According to r2SCAN meta-GGA, CaNiGe2 (Cmcm) has a lowest principal value of ρ$_e$-ph at 300 K from the r2SCAN functional of 16.22 μΩ-cm, a r2SCAN electrical resistivity anisotropy ratio (max/min) of 2.06, an electrical resistivity due to phonon scattering at 77 K, calculated with Ziman's formula and the r2SCAN functional of 3.80 μΩ-cm, a temperature coefficient of resistivity (TCR) due to electron-phonon scattering at 300 K, calculated with r2SCAN of 0.356 % per K, a τ$_{Drude}$ (300 K, r2SCAN) of 9.4 fs and a plasma energy ħω_p (r2SCAN) of 4.88 eV.
According to r2SCAN meta-GGA, HfMg$_2$B$_6$ (P6/mmm) has a lowest principal value of ρ$_e$-ph at 300 K from the r2SCAN functional of 9.10 μΩ-cm, a r2SCAN electrical resistivity anisotropy ratio (max/min) of 1.73, an electrical resistivity due to phonon scattering at 77 K, calculated with Ziman's formula and the r2SCAN functional of 0.42 μΩ-cm, a phonon-limited temperature coefficient of resistivity α (300 K) of 0.579 % per K, a τ$_{Drude}$ (300 K, r2SCAN) of 17.4 fs and a plasma energy ħω_p (r2SCAN) of 5.16 eV.